DFT results

## clean Si(111)-2×2 with adatoms, band of the Si-H stretch of SiH bonded to four Si (one mode per cell) at the reacting site after the step SiH3CH3(g) → SiH2CH3* + H* (at an adatom and the nearest rest atom (bare Si and bare Si)), 1.5 nm² cell
r2SCAN+rVV10 results
remark: the product may have lower forms
harmonic wavenumber: 2108 cm-1
anharmonic wavenumber (Morse estimate): 2024 cm-1
harmonic wavenumber with D in place of H: 1518 cm-1